Calculated properties

r2SCAN+rVV10 run on clean m-ZrO2(-111), surface Zr atom (bonded to 6 O, and to F of the adsorbate; 1.2 Å below the adsorbate-free surface's top heavy atom) beside reacted F2 (split into 2 × F (on Zr)), areal coverage of 0.75 per square nanometer (remark: other products may be lower) finished: distance from Zr to its nearest bonded O neighbour = 1.99 angstrom, maximum Zr–O bond length = 2.68 angstrom, Zr–F(ads) bond length = 2.15 angstrom